Relaxed structures from a DFT study of the ligand transfer F* + Zn(CH3)2 → CH3* + ZnF(CH3), which hands CH3 to a top In atom (originally bonded to 6 F) on InF3(01-12)

They can include metastable forms and reference structures, such as a clean host or a free molecule. Learned potentials proposed many of the starting structures, and made any amorphous part.

A slab (C2F72H6In24Zn), relaxed in r2SCAN+rVV10 with the first 24 atoms held:
105
Lattice="11.4597 0 0 5.7299 10.2496 0 0 0 27.5" pbc="T T F"
F 4.925 1.24 6.003
F 10.655 1.24 6.003
F 7.801 6.435 6
F 13.531 6.436 6
F 10.554 8.828 6.565
F 16.284 8.828 6.565
F 7.689 9.105 6.56
F 13.419 9.105 6.56
F 5.389 3.709 6.727
F 11.118 3.709 6.727
F 2.524 3.971 6.723
F 8.254 3.971 6.723
In 0.406 0.037 7.272
In 6.136 0.037 7.272
F 1.966 1.437 7.312
F 7.696 1.437 7.312
In 3.796 2.465 7.317
In 9.526 2.465 7.317
In 6.662 5.218 7.319
In 12.392 5.218 7.319
F 4.825 6.239 7.313
F 10.555 6.239 7.314
In 9 7.645 7.278
In 14.73 7.645 7.277
F 4.724 0.99 8.479
F 10.448 0.98 8.475
F 7.577 6.718 8.467
F 13.305 6.706 8.471
F 15.37 8.341 9.139
F 9.605 8.416 9.113
F 6.76 9.543 9.106
F 12.498 9.559 9.111
F 3.746 3.364 9.187
F 9.449 3.358 9.183
F 12.348 4.313 9.184
F 6.573 4.407 9.26
F 11.527 6.766 10.468
F 2.992 0.876 10.57
F 8.735 0.878 10.556
F 11.679 1.781 10.639
F 5.929 1.769 10.684
F 8.715 5.942 10.744
F 14.525 5.914 10.669
F 5.852 6.764 10.667
In 1.186 0.006 11.053
In 6.941 0.005 11.071
In 4.068 2.567 11.087
In 9.815 2.571 11.084
In 12.647 5.131 11.092
In 9.769 7.683 11.055
In 15.513 7.665 11.123
In 6.906 5.082 11.261
F 7.935 8.523 11.542
F 13.664 8.493 11.519
F 10.871 9.369 11.547
F 2.282 3.454 11.602
F 10.8 4.321 11.552
F 16.584 9.379 11.565
F 8.011 3.389 11.651
F 5.08 4.238 11.759
F 1.322 0.715 13.014
F 7.118 0.684 13.023
F 4.186 1.819 13.049
F 10.043 1.786 13.005
F 12.906 6.043 12.962
F 10.155 7.008 12.983
F 4.402 6.986 13.082
F 7.106 5.718 13.257
F 12.146 3.559 13.659
F 9.213 9.455 13.713
F 14.946 9.385 13.773
F 6.544 3.266 13.942
F 9.365 4.242 14.352
F 3.247 4.114 14.549
In 4.771 2.662 14.846
In 10.628 2.703 14.787
In 12.914 5.128 14.825
In 10.165 7.959 14.808
F 12.031 8.853 14.817
In 2.015 0.145 14.858
In 7.748 0.128 14.912
In 15.771 7.87 14.947
F 6.281 8.878 15.043
In 7.381 4.783 15.147
F 8.396 6.923 15.332
F 11.317 6.388 15.476
F 14.189 6.614 15.503
F 6.078 1.14 15.619
F 11.831 1.201 15.575
F 8.953 1.698 15.565
F 3.178 1.612 15.676
F 5.691 6.547 15.727
F 11.8 3.9 16.126
F 5.467 3.932 16.226
F 8.971 9.183 16.179
F 14.67 9.169 16.222
Zn 7.2 7.652 16.725
C 8.126 4.621 17.152
H 9.136 5.024 17.21
H 8.122 3.561 17.406
H 7.454 5.135 17.839
H 5.892 8.971 18.405
C 6.721 8.265 18.48
H 7.565 8.766 18.952
H 6.406 7.429 19.103

A slab (C2F72H6In24Zn), relaxed in r2SCAN+rVV10 with the first 24 atoms held:
105
Lattice="11.4597 0 0 5.7299 10.2496 0 0 0 27.5" pbc="T T F"
F 4.925 1.24 6.003
F 10.655 1.24 6.003
F 7.801 6.435 6
F 13.531 6.436 6
F 10.554 8.828 6.565
F 16.284 8.828 6.565
F 7.689 9.105 6.56
F 13.419 9.105 6.56
F 5.389 3.709 6.727
F 11.118 3.709 6.727
F 2.524 3.971 6.723
F 8.254 3.971 6.723
In 0.406 0.037 7.272
In 6.136 0.037 7.272
F 1.966 1.437 7.312
F 7.696 1.437 7.312
In 3.796 2.465 7.317
In 9.526 2.465 7.317
In 6.662 5.218 7.319
In 12.392 5.218 7.319
F 4.825 6.239 7.313
F 10.555 6.239 7.314
In 9 7.645 7.278
In 14.73 7.645 7.277
F 4.717 0.984 8.478
F 10.486 1.026 8.496
F 7.549 6.732 8.458
F 13.278 6.728 8.456
F 9.629 8.374 9.126
F 15.363 8.373 9.118
F 12.473 9.559 9.118
F 3.715 3.331 9.204
F 9.433 3.348 9.189
F 6.603 4.323 9.193
F 12.367 4.282 9.178
F 6.779 9.631 9.159
F 11.584 6.742 10.502
F 5.847 6.776 10.537
F 3.011 0.862 10.643
F 8.725 0.85 10.583
F 8.775 5.917 10.607
F 14.515 5.89 10.575
F 5.958 1.749 10.673
F 11.69 1.734 10.817
In 9.808 2.546 11.077
In 4.101 2.552 11.103
In 6.935 5.113 11.11
In 12.679 5.08 11.089
In 9.814 7.632 11.072
In 15.504 7.637 11.077
In 12.655 10.222 11.088
In 6.963 10.21 11.186
F 13.629 8.434 11.436
F 10.81 4.299 11.518
F 8.036 3.452 11.646
F 5.104 4.284 11.6
F 7.999 8.469 11.588
F 10.865 9.334 11.622
F 16.602 9.325 11.556
F 2.337 3.445 11.712
F 4.327 6.71 12.935
F 7.11 0.698 13.043
F 13.004 5.849 13.01
F 7.262 5.928 13.02
F 10.19 6.84 12.971
F 4.351 1.815 13.054
F 9.85 1.856 13.05
F 1.523 0.554 13.184
F 14.903 9.144 13.588
F 11.963 3.473 13.67
F 6.419 3.532 13.754
F 9.209 9.187 14.125
F 6.096 8.546 14.368
F 12.205 8.577 14.523
In 13.013 4.845 14.836
In 4.309 7.634 14.783
In 13.559 10.134 14.808
In 5.002 2.521 14.879
In 10.498 2.606 14.882
F 3.378 3.841 14.861
F 9.112 4.148 14.948
In 7.252 5.091 14.914
In 10.331 7.648 14.865
In 7.489 9.988 15.101
F 11.453 0.922 15.44
F 11.429 6.043 15.486
F 14.248 6.38 15.482
F 8.512 6.681 15.479
F 8.807 1.535 15.567
F 5.619 6.213 15.563
F 6.158 0.878 15.661
F 3.605 1.247 15.774
F 14.764 8.955 16.099
F 11.924 3.581 16.156
F 6.18 3.717 16.192
F 10.435 8.722 16.646
C 7.472 9.479 17.184
Zn 4.702 0.256 17.294
H 8.175 8.687 17.428
H 6.457 9.148 17.402
H 1.943 0.13 17.766
H 4.908 2.415 18.545
C 4.97 1.365 18.835
H 5.953 1.184 19.269
H 4.211 1.164 19.591

A slab (C2F72H6In24Zn), relaxed in r2SCAN+rVV10 with the first 24 atoms held:
105
Lattice="11.4597 0 0 5.7299 10.2496 0 0 0 27.5" pbc="T T F"
F 4.925 1.24 6.003
F 10.655 1.24 6.003
F 7.801 6.435 6
F 13.531 6.436 6
F 10.554 8.828 6.565
F 16.284 8.828 6.565
F 7.689 9.105 6.56
F 13.419 9.105 6.56
F 5.389 3.709 6.727
F 11.118 3.709 6.727
F 2.524 3.971 6.723
F 8.254 3.971 6.723
In 0.406 0.037 7.272
In 6.136 0.037 7.272
F 1.966 1.437 7.312
F 7.696 1.437 7.312
In 3.796 2.465 7.317
In 9.526 2.465 7.317
In 6.662 5.218 7.319
In 12.392 5.218 7.319
F 4.825 6.239 7.313
F 10.555 6.239 7.314
In 9 7.645 7.278
In 14.73 7.645 7.277
F 4.729 0.993 8.482
F 10.456 0.99 8.481
F 7.556 6.722 8.463
F 13.288 6.718 8.462
F 9.631 8.37 9.125
F 15.356 8.358 9.134
F 6.772 9.578 9.118
F 12.5 9.577 9.12
F 3.717 3.336 9.201
F 9.448 3.333 9.202
F 6.618 4.309 9.19
F 12.348 4.31 9.191
F 5.839 6.765 10.539
F 11.57 6.764 10.524
F 3.011 0.87 10.61
F 8.737 0.869 10.617
F 8.789 5.906 10.615
F 14.515 5.915 10.63
F 5.953 1.76 10.709
F 11.684 1.762 10.707
In 4.09 2.565 11.109
In 9.821 2.562 11.111
In 6.942 5.105 11.101
In 12.669 5.107 11.104
In 9.788 7.648 11.09
In 15.52 7.653 11.11
In 6.94 10.234 11.093
In 12.667 10.232 11.095
F 7.926 8.458 11.479
F 13.658 8.466 11.505
F 5.094 4.304 11.586
F 10.824 4.301 11.588
F 10.868 9.345 11.578
F 16.597 9.359 11.574
F 8.043 3.449 11.681
F 2.313 3.453 11.683
F 7.274 5.893 13.014
F 12.978 5.895 13.022
F 4.405 6.89 13.024
F 10.162 6.859 12.994
F 7.105 0.637 13.072
F 1.406 0.67 13.057
F 4.26 1.84 13.067
F 9.98 1.838 13.076
F 6.327 3.477 13.74
F 12.054 3.478 13.75
F 9.155 9.193 13.702
F 14.905 9.237 13.745
F 6.199 8.753 14.7
In 4.877 2.56 14.923
In 10.611 2.55 14.927
F 3.323 3.96 14.905
F 9.064 3.968 14.903
In 7.222 4.98 14.881
In 12.951 4.984 14.891
In 10.084 7.726 14.876
In 4.36 7.755 14.924
F 11.9 8.765 14.865
In 7.738 10.153 14.889
In 13.458 10.174 14.917
F 5.63 6.225 15.46
F 11.352 6.221 15.489
F 8.484 6.5 15.485
F 14.227 6.49 15.485
F 6.178 1.096 15.648
F 3.317 1.363 15.593
F 9.057 1.371 15.642
F 11.902 1.059 15.651
F 11.82 3.747 16.211
F 6.08 3.767 16.201
F 8.959 8.97 16.189
F 14.607 8.957 16.205
H 6.523 7.994 17.11
H 5.053 8.958 17.476
C 6.03 8.632 17.847
H 2.109 2.317 18.034
Zn 7.103 10.174 18.256
H 3.478 1.29 18.486
C 2.417 1.477 18.662
H 5.857 8.023 18.739
H 2.293 1.773 19.707

A slab (C2F72H6In24Zn), relaxed in r2SCAN+rVV10 with the first 24 atoms held:
105
Lattice="11.4597 0 0 5.7299 10.2496 0 0 0 27.5" pbc="T T F"
F 4.925 1.24 6.003
F 10.655 1.24 6.003
F 7.801 6.435 6
F 13.531 6.436 6
F 10.554 8.828 6.565
F 16.284 8.828 6.565
F 7.689 9.105 6.56
F 13.419 9.105 6.56
F 5.389 3.709 6.727
F 11.118 3.709 6.727
F 2.524 3.971 6.723
F 8.254 3.971 6.723
In 0.406 0.037 7.272
In 6.136 0.037 7.272
F 1.966 1.437 7.312
F 7.696 1.437 7.312
In 3.796 2.465 7.317
In 9.526 2.465 7.317
In 6.662 5.218 7.319
In 12.392 5.218 7.319
F 4.825 6.239 7.313
F 10.555 6.239 7.314
In 9 7.645 7.278
In 14.73 7.645 7.277
F 4.728 0.991 8.48
F 10.464 1.001 8.486
F 7.557 6.72 8.462
F 13.29 6.719 8.463
F 9.629 8.367 9.126
F 15.354 8.373 9.126
F 6.768 9.58 9.122
F 12.495 9.577 9.123
F 3.715 3.327 9.207
F 9.44 3.342 9.194
F 6.612 4.308 9.189
F 12.351 4.314 9.193
F 5.828 6.76 10.518
F 11.569 6.762 10.525
F 3.009 0.866 10.614
F 8.727 0.867 10.607
F 8.78 5.906 10.62
F 14.511 5.91 10.633
F 5.945 1.758 10.715
F 11.678 1.753 10.729
In 4.082 2.561 11.121
In 9.811 2.562 11.095
In 6.93 5.106 11.1
In 12.664 5.104 11.114
In 9.787 7.643 11.09
In 15.514 7.653 11.091
In 6.942 10.227 11.102
In 12.66 10.231 11.1
F 7.925 8.447 11.483
F 13.656 8.464 11.499
F 5.086 4.302 11.59
F 10.809 4.303 11.567
F 10.863 9.341 11.584
F 16.596 9.351 11.576
F 2.3 3.441 11.688
F 8.033 3.45 11.671
F 7.249 5.916 13.008
F 12.977 5.905 13.024
F 4.436 6.906 13.006
F 10.161 6.872 13
F 1.415 0.609 13.076
F 7.096 0.626 13.081
F 4.269 1.814 13.077
F 9.942 1.85 13.062
F 6.336 3.496 13.74
F 12.003 3.534 13.741
F 9.147 9.208 13.734
F 14.893 9.253 13.735
F 3.35 4.009 14.696
In 4.872 2.588 14.913
In 10.562 2.589 14.9
F 9.049 4.024 14.907
In 7.198 5.02 14.882
In 12.961 4.985 14.899
In 10.094 7.734 14.887
In 4.348 7.768 14.894
F 6.207 8.742 14.93
F 11.933 8.74 14.901
In 13.455 10.18 14.934
In 7.742 10.164 14.951
F 11.855 1.094 15.512
F 5.585 6.227 15.485
F 11.333 6.191 15.488
F 8.459 6.544 15.474
F 14.199 6.535 15.458
F 6.133 1.086 15.629
F 8.998 1.426 15.636
F 3.258 1.462 15.645
F 11.843 3.708 16.22
F 6.085 3.774 16.198
F 9.016 9.002 16.206
F 14.681 8.997 16.209
H 3.07 4.762 17.095
H 7.422 10.148 17.765
Zn 2.144 2.423 17.895
C 3.154 4.066 17.934
H 4.225 3.873 18.047
H 11.655 0.782 18.094
C 1.267 0.757 18.299
H 2.839 4.625 18.822
H 1.397 0.528 19.361

A slab (C2F72H6In24Zn), relaxed in r2SCAN+rVV10 with the first 24 atoms held:
105
Lattice="11.4597 0 0 5.7299 10.2496 0 0 0 27.5" pbc="T T F"
F 4.925 1.24 6.003
F 10.655 1.24 6.003
F 7.801 6.435 6
F 13.531 6.436 6
F 10.554 8.828 6.565
F 16.284 8.828 6.565
F 7.689 9.105 6.56
F 13.419 9.105 6.56
F 5.389 3.709 6.727
F 11.118 3.709 6.727
F 2.524 3.971 6.723
F 8.254 3.971 6.723
In 0.406 0.037 7.272
In 6.136 0.037 7.272
F 1.966 1.437 7.312
F 7.696 1.437 7.312
In 3.796 2.465 7.317
In 9.526 2.465 7.317
In 6.662 5.218 7.319
In 12.392 5.218 7.319
F 4.825 6.239 7.313
F 10.555 6.239 7.314
In 9 7.645 7.278
In 14.73 7.645 7.277
F 4.727 0.99 8.481
F 10.466 1.003 8.487
F 7.556 6.721 8.463
F 13.29 6.719 8.462
F 9.633 8.368 9.125
F 15.354 8.371 9.128
F 6.768 9.583 9.124
F 12.494 9.575 9.123
F 3.713 3.322 9.209
F 9.438 3.34 9.195
F 6.613 4.305 9.187
F 12.354 4.309 9.191
F 5.828 6.757 10.519
F 11.573 6.761 10.521
F 3.01 0.862 10.624
F 8.727 0.864 10.605
F 8.782 5.902 10.614
F 14.512 5.907 10.629
F 5.945 1.754 10.717
F 11.68 1.75 10.735
In 4.084 2.559 11.125
In 9.811 2.558 11.095
In 6.933 5.104 11.097
In 12.665 5.101 11.11
In 9.79 7.639 11.085
In 15.514 7.649 11.093
In 6.943 10.222 11.107
In 12.66 10.228 11.1
F 7.925 8.439 11.473
F 13.657 8.461 11.503
F 5.087 4.301 11.587
F 10.809 4.304 11.556
F 10.865 9.336 11.59
F 16.596 9.345 11.579
F 2.304 3.443 11.693
F 8.035 3.449 11.673
F 7.252 5.912 13.005
F 12.986 5.91 13.019
F 4.428 6.896 13.01
F 10.169 6.86 12.992
F 1.408 0.589 13.087
F 7.105 0.628 13.079
F 4.269 1.814 13.082
F 9.942 1.845 13.061
F 6.328 3.494 13.738
F 11.996 3.535 13.724
F 9.126 9.186 13.73
F 14.899 9.241 13.74
F 3.341 3.989 14.722
In 4.874 2.581 14.922
In 10.568 2.585 14.897
F 9.054 4.017 14.901
In 7.202 5.012 14.877
In 12.956 4.98 14.884
In 4.339 7.749 14.903
In 10.099 7.726 14.875
F 11.939 8.735 14.874
In 13.46 10.177 14.93
F 6.194 8.732 14.959
In 7.736 10.143 14.965
F 11.863 1.097 15.515
F 5.584 6.21 15.48
F 11.336 6.19 15.484
F 8.46 6.539 15.465
F 14.207 6.501 15.489
F 6.137 1.077 15.632
F 3.269 1.432 15.645
F 9.007 1.418 15.636
F 11.852 3.71 16.207
F 6.103 3.761 16.197
F 9.041 8.989 16.204
F 14.664 8.979 16.211
H 3.131 4.508 17.186
H 7.357 9.922 17.668
Zn 2.241 2.174 17.929
C 3.265 3.803 18.011
H 11.668 0.645 18.08
H 4.34 3.608 18.075
C 1.28 0.534 18.251
H 2.989 4.341 18.923
H 1.423 0.242 19.296

A slab (C2F72H6In24Zn), relaxed in r2SCAN+rVV10 with the first 24 atoms held:
105
Lattice="11.4597 0 0 5.7299 10.2496 0 0 0 27.5" pbc="T T F"
F 4.925 1.24 6.003
F 10.655 1.24 6.003
F 7.801 6.435 6
F 13.531 6.436 6
F 10.554 8.828 6.565
F 16.284 8.828 6.565
F 7.689 9.105 6.56
F 13.419 9.105 6.56
F 5.389 3.709 6.727
F 11.118 3.709 6.727
F 2.524 3.971 6.723
F 8.254 3.971 6.723
In 0.406 0.037 7.272
In 6.136 0.037 7.272
F 1.966 1.437 7.312
F 7.696 1.437 7.312
In 3.796 2.465 7.317
In 9.526 2.465 7.317
In 6.662 5.218 7.319
In 12.392 5.218 7.319
F 4.825 6.239 7.313
F 10.555 6.239 7.314
In 9 7.645 7.278
In 14.73 7.645 7.277
F 4.715 0.982 8.476
F 10.483 1.024 8.494
F 7.554 6.729 8.461
F 13.281 6.723 8.458
F 9.622 8.402 9.112
F 15.365 8.366 9.122
F 12.474 9.563 9.122
F 3.725 3.334 9.202
F 9.431 3.34 9.196
F 6.597 4.322 9.192
F 12.368 4.272 9.17
F 6.767 9.628 9.166
F 11.571 6.733 10.477
F 8.736 0.848 10.607
F 2.997 0.861 10.612
F 8.761 5.917 10.611
F 14.53 5.89 10.574
F 5.853 6.781 10.551
F 5.964 1.744 10.66
F 11.679 1.73 10.832
In 9.807 7.637 11.038
In 4.102 2.54 11.098
In 9.806 2.554 11.095
In 6.923 5.105 11.11
In 12.686 5.082 11.07
In 15.507 7.64 11.088
In 12.66 10.221 11.097
In 6.961 10.211 11.197
F 13.627 8.425 11.432
F 10.816 4.307 11.52
F 5.102 4.271 11.617
F 8.011 8.477 11.61
F 10.875 9.313 11.63
F 16.601 9.325 11.58
F 2.336 3.444 11.696
F 8.029 3.453 11.653
F 10.135 6.851 12.944
F 4.339 1.745 13.009
F 7.22 5.869 13.049
F 13.007 5.871 12.978
F 4.344 6.756 12.963
F 7.101 0.66 13.054
F 9.837 1.915 13.089
F 1.551 0.547 13.185
F 14.85 9.175 13.627
F 11.99 3.458 13.667
F 6.404 3.4 13.78
F 9.303 9.244 14.279
F 6.083 8.647 14.446
F 3.512 3.994 14.658
F 12.222 8.572 14.701
In 13.09 4.832 14.787
In 10.384 7.627 14.821
In 4.312 7.693 14.811
In 4.906 2.428 14.883
In 10.513 2.663 14.912
In 7.14 4.992 14.914
In 13.539 10.194 14.873
F 9.053 4.148 15.055
In 7.535 10.113 15.157
F 11.381 5.919 15.312
F 11.489 0.995 15.496
F 14.234 6.424 15.481
F 8.456 6.634 15.466
F 6.11 0.897 15.626
F 3.244 1.479 15.621
F 8.843 1.567 15.618
F 5.643 6.274 15.602
F 14.769 9.003 16.139
F 11.996 3.613 16.157
F 6.036 3.711 16.202
F 10.231 7.899 16.895
H 7.126 8.295 17.109
C 7.519 9.317 17.162
Zn 8.816 6.854 17.549
H 8.509 9.374 17.612
H 6.82 9.903 17.757
H 6.864 5.444 18.232
C 7.858 5.623 18.647
H 8.388 4.672 18.707
H 7.746 6.026 19.653

A slab (CF71H3In24), relaxed in r2SCAN+rVV10 with the first 24 atoms held:
99
Lattice="11.4597 0 0 5.7299 10.2496 0 0 0 27.5" pbc="T T F"
F 4.925 1.24 6.003
F 10.655 1.24 6.003
F 7.801 6.435 6
F 13.531 6.436 6
F 10.554 8.828 6.565
F 16.284 8.828 6.565
F 7.689 9.105 6.56
F 13.419 9.105 6.56
F 5.389 3.709 6.727
F 11.118 3.709 6.727
F 2.524 3.971 6.723
F 8.254 3.971 6.723
In 0.406 0.037 7.272
In 6.136 0.037 7.272
F 1.966 1.437 7.312
F 7.696 1.437 7.312
In 3.796 2.465 7.317
In 9.526 2.465 7.317
In 6.662 5.218 7.319
In 12.392 5.218 7.319
F 4.825 6.239 7.313
F 10.555 6.239 7.314
In 9 7.645 7.278
In 14.73 7.645 7.277
F 4.728 0.996 8.485
F 10.47 1.006 8.488
F 7.547 6.73 8.457
F 13.28 6.726 8.459
F 9.642 8.34 9.141
F 15.345 8.382 9.121
F 6.786 9.594 9.125
F 12.478 9.573 9.129
F 3.707 3.336 9.2
F 9.464 3.364 9.181
F 6.61 4.323 9.193
F 12.352 4.305 9.191
F 5.836 6.78 10.513
F 8.712 0.877 10.562
F 8.801 5.92 10.603
F 14.51 5.905 10.603
F 11.603 6.767 10.57
F 3.023 0.865 10.656
F 5.948 1.758 10.717
F 11.69 1.753 10.73
In 4.099 2.564 11.1
In 9.815 2.559 11.071
In 6.946 5.137 11.101
In 12.677 5.081 11.109
In 9.812 7.642 11.125
In 15.508 7.649 11.078
In 6.944 10.221 11.114
In 12.664 10.228 11.105
F 7.971 8.483 11.534
F 13.661 8.468 11.516
F 16.588 9.347 11.54
F 8.04 3.468 11.618
F 5.093 4.309 11.572
F 10.829 4.287 11.591
F 10.856 9.369 11.617
F 2.327 3.422 11.693
F 7.126 0.732 13.048
F 9.864 1.852 13.025
F 13.089 5.74 13.048
F 7.313 6.033 12.967
F 4.396 6.839 12.972
F 10.187 6.879 13.027
F 1.362 0.565 13.101
F 4.289 1.897 13.132
F 12.046 3.329 13.732
F 6.448 3.688 13.654
F 14.983 9.257 13.714
F 9.059 9.1 14.082
F 12.211 8.558 14.387
In 5.151 2.646 14.833
F 9.148 4.159 14.826
In 10.458 2.559 14.885
In 13.008 4.769 14.889
In 7.331 5.187 14.863
In 4.293 7.679 14.864
In 10.335 7.693 14.948
F 6.179 8.564 14.883
In 13.454 10.121 14.857
In 7.502 10.183 15.038
F 3.332 3.58 15.136
F 11.435 5.989 15.409
F 5.547 6.104 15.428
F 11.293 0.816 15.473
F 5.963 0.914 15.518
F 8.689 1.565 15.536
F 14.308 6.266 15.469
F 8.513 6.689 15.564
F 6.352 3.734 16.145
F 11.864 3.519 16.192
F 14.597 8.89 16.158
H 3.807 0.463 16.723
C 2.772 0.801 16.708
H 2.654 1.882 16.681
F 10.459 8.631 16.668
H 2.272 0.422 17.598

A slab (C2F72H6In24Zn), relaxed in r2SCAN+rVV10 with the first 24 atoms held:
105
Lattice="11.4597 0 0 5.7299 10.2496 0 0 0 27.5" pbc="T T F"
F 4.925 1.24 6.003
F 10.655 1.24 6.003
F 7.801 6.435 6
F 13.531 6.436 6
F 10.554 8.828 6.565
F 16.284 8.828 6.565
F 7.689 9.105 6.56
F 13.419 9.105 6.56
F 5.389 3.709 6.727
F 11.118 3.709 6.727
F 2.524 3.971 6.723
F 8.254 3.971 6.723
In 0.406 0.037 7.272
In 6.136 0.037 7.272
F 1.966 1.437 7.312
F 7.696 1.437 7.312
In 3.796 2.465 7.317
In 9.526 2.465 7.317
In 6.662 5.218 7.319
In 12.392 5.218 7.319
F 4.825 6.239 7.313
F 10.555 6.239 7.314
In 9 7.645 7.278
In 14.73 7.645 7.277
F 4.718 0.985 8.479
F 10.486 1.028 8.496
F 7.549 6.732 8.458
F 13.277 6.728 8.455
F 9.629 8.373 9.127
F 15.364 8.371 9.118
F 12.472 9.556 9.116
F 3.714 3.33 9.203
F 9.433 3.35 9.188
F 6.605 4.319 9.192
F 12.368 4.282 9.177
F 6.779 9.636 9.161
F 11.583 6.74 10.5
F 5.847 6.772 10.535
F 3.011 0.859 10.642
F 8.722 0.851 10.576
F 8.775 5.915 10.605
F 14.515 5.889 10.574
F 5.958 1.747 10.673
F 11.693 1.733 10.818
In 4.1 2.549 11.101
In 9.809 2.544 11.073
In 6.936 5.109 11.108
In 12.679 5.079 11.089
In 9.814 7.63 11.073
In 15.506 7.635 11.078
In 12.655 10.219 11.085
In 6.964 10.209 11.193
F 13.629 8.431 11.429
F 10.81 4.297 11.516
F 8.039 3.45 11.648
F 5.104 4.28 11.596
F 7.998 8.466 11.588
F 10.866 9.333 11.621
F 16.6 9.326 11.552
F 2.339 3.445 11.711
F 4.33 6.705 12.935
F 7.114 0.701 13.039
F 9.858 1.848 13.044
F 7.258 5.927 13.016
F 13.006 5.851 13.01
F 10.189 6.838 12.972
F 4.345 1.811 13.054
F 1.535 0.552 13.19
F 14.899 9.138 13.58
F 6.409 3.53 13.75
F 11.967 3.478 13.665
F 9.214 9.191 14.124
F 6.087 8.56 14.346
F 12.202 8.58 14.519
In 13.013 4.85 14.836
In 4.313 7.636 14.781
In 13.561 10.132 14.801
In 4.993 2.519 14.877
In 10.504 2.607 14.872
F 3.37 3.833 14.865
F 9.108 4.14 14.935
In 7.25 5.085 14.908
In 10.329 7.648 14.866
In 7.497 9.98 15.111
F 11.478 0.938 15.439
F 11.433 6.048 15.489
F 14.257 6.377 15.48
F 8.515 6.671 15.469
F 8.819 1.528 15.56
F 5.634 6.225 15.567
F 6.159 0.882 15.654
F 3.601 1.235 15.786
F 14.761 8.957 16.094
F 11.917 3.591 16.153
F 6.173 3.714 16.187
F 10.434 8.72 16.641
H 7.086 8.29 17.146
C 7.395 9.335 17.158
Zn 4.733 0.261 17.286
H 6.63 9.95 17.628
H 8.322 9.407 17.721
H 4.707 2.336 18.699
C 5.03 1.308 18.865
H 6.092 1.314 19.113
H 4.476 0.898 19.709
